First-principles data

We ran HSE on monoclinic CaCd2S3 in C2/m (remark: doubtful) and found that its conduction-band effective mass is 0.41 m_e. When trigonal SnSTe in P3m1 is calculated with RPA@r2SCAN, the formation energy per atom is -0.27 eV/atom. Experimentally, unstrained Cu2ZnGeTe4 (stannite, I-42m) has a density of 6.067 g/cm³ (300 K, X-ray). When Cu2ZnGeTe4 in Ama2 (+0.75% uniaxial strain along [010]) is calculated with r²SCAN, the a is 8.527 Å, the unit-cell parameter b is 8.595 Å, the length of lattice vector c is 11.92 Å, the ρ is 5.898 g/cc, the average distance from each atom to its closest neighbor is 2.581 Å and the shortest Zn–X distance (X in the first shell) is 2.627 Å. When trigonal SrMgZn2In2 in P-3m1 is calculated with r2SCAN+SOC, the volume is 23.7 Å^3/atom. We ran HSE on cubic Rb2MgZnF6 in Fm-3m (with the lattice vectors of Rb2MgCdF6) and found that its computed bandgap is 7.44 eV. We ran r²SCAN on rhombohedral AuCuSO in R3m (remark: doubtful: the cell is unstable against strain in DFT) and found that its C11 is 13.33 GPa, its C12 is 152.1 GPa, its C13 is 94.35 GPa, its C33 is 216.1 GPa and its C44 is -3.44 GPa. When triclinic Sb3As5O14 in P-1 is calculated with r²SCAN, the computed min. direct gap is 2.839 eV. We ran vdW-DF-cx on CdLi2SiTe4 in I-42m (remark: doubtful) and found that its hole conductivity effective mass (directional harmonic mean) is 0.959 m_e. When tetragonal PaAsSe in P4/nmm is calculated with GGA-PBEsol (remark: doubtful), the magnetization M is 0.15 μB/atom. Experiment gives CaTiO3 (Pnma) a formation enthalpy of -1660.6 kJ/mol (298 K). We ran RPA@r2SCAN on cubic CaTiO3 in Pm-3m and found that its formation energy per atom is -3.31 eV/atom. When In3GaAs2Sb2 in Pmm2 is calculated with N12, the bulk elastic modulus is 48 GPa. Experiment gives unstrained As2Te3 (monoclinic, C2/m) a band gap of 1.0 eV (0 K). When α-As2Te3 (+4.5% shear, axes [001] and [010]) is calculated with rev-vdW-DF2, the computed bandgap is 0.21 eV.